Simulation summary

crystal & space group & system & functional & remark & enthalpy of formation [eV per atom] \\
\hline
Hf2Fe2Cu & C2/c & - & r2SCAN meta-GGA & - & 0.11 \\
MgB2F8 & C2/m & sheet, 1 layer & SevenNet-l3i5+D3(BJ) (machine-learned potential) & - & -3.08 \\
HfRhAs & Pnma & - & optB86b-vdW & doubtful: it includes the strain energy of another functional's geometry & -0.97 \\
Ta3In2Se6 & R32 & - & PET-OMat-S (machine-learned potential) & - & -0.69 \\